disordered RuO2 layer on Ru(0001), with 3.8 OH per nm² (a model of ruthenium's native oxide) versus amorphous HfO2 with 6.7 OH per nm², initial uptake of tetrakis(dimethylamido)hafnium with no inhibitor, precursor gas at 10 Pa by transition-state theory on rev-vdW-DF2//r2SCAN+rVV10 (no better than guessing on published processes) (remark: this method missed its lab check on sticking probabilities; first steps on ideal surfaces, not a film's selectivity; one patch of a glass that a learned potential made; this approach missed its lab check on selectivity; uptake on oxidised Ru may be too high) -> log10 of the uptake rate on oxidised Ru over that on HfO2 (150 °C) 0.0, log10 of the uptake rate on oxidised Ru over that on HfO2 (250 °C) 0.0, log10 of the uptake rate on oxidised Ru over that on HfO2 (350 °C) 0.2